Formula; Space group; Case; Theory; Result
ScPd2Ga; P63/mmc; -; PET-OMat-S (machine-learned potential); "elastic tensor component C44 25.23 GPa; Poisson's ratio (Voigt–Reuss–Hill average) 0.364; polycrystalline longitudinal sound velocity 4.555 km s⁻¹; transverse acoustic velocity vT in polycrystalline form 2.109 km s⁻¹; Debye temperature (elastic) 272.7 K"
WRu12; Im-3; (001) slab, slab thickness = 10.7 Å; r²SCAN; work function Φ 4.8 eV